Computed values

CsCl-type RhMg (No. 221), element: Rh | r²SCAN | average Rh 3d5/2 screening shift 0.33 eV
K2PbSnO3 (P21) | r²SCAN | volume 22.0 Å3/atom